formula  case  method  remark  ⁷¹Ga C_Q [MHz]
amorphous InGaZnO4 of low density (5.24 g/cm³)  Ga atom (bonded to 4 O at 1.80 to 1.91 Å), defect-free, quenched sample 6  LAK on r2SCAN geometries  such values missed their lab check; a learned potential made the glass  -19.2